Simulation summary

Ni substituting for Al at the asymmetric 35.4° grain boundary (1 -4 1)/(-11 -4 5) (Σ27) in CsCl-type NiAl, lowest arrangement found, 7.66 antisite atoms per nm² | DFT (r2SCAN) (remark: not checked against measurements; may depend on the cell's size) | segregation energy from a substitutional site in bulk NiAl (negative if bound) (mean per antisite atom) -0.39 eV